| Compound | Case | Functional | Remark | E_B(O 1s) − ⟨E_B(O 1s, defect-free film)⟩ [eV] |
|---|---|---|---|---|
| low-density non-crystalline InGaZnO4 (mass density 4.75 g/cm³) | O atom (neighbours Ga at 1.82 Å (which has 4 O), Ga at 1.83 Å (4 O); 3.11 Å from the defect) at an O vacancy (charge 0; the missing O was bonded to 2 In, 1 Ga and 1 Zn; nearest metals Ga at 2.0 Å, Zn at 2.5 Å, In at 2.6 Å, In at 2.9 Å and Zn at 3.3 Å) | HSE06 ΔSCF on r²SCAN geometries | not checked against measurements; a learned potential made the glass | -0.45 |